Calcium on the indium site in cubic InAs [F-43m, No. 216] (charge -1) was studied in r2SCAN, where its Ca displacement from the ideal lattice site equals 0.01 Å.
Calcium on the silicon site in beta-Si3N4 (charge -2) was studied in r2SCAN, where its Ca displacement from the ideal lattice site equals 0.19 Å.
Calcium on the zinc site in zincite (ZnO) (neutral) was studied in r2SCAN, where its Ca displacement from the ideal lattice site equals 0.06 Å.
Calcium on the germanium site in zinc blende GeSi (ordered model, charge -2, Ca relaxed off the site) was studied in r2SCAN, where its Ca displacement from the ideal lattice site equals 0.97 Å.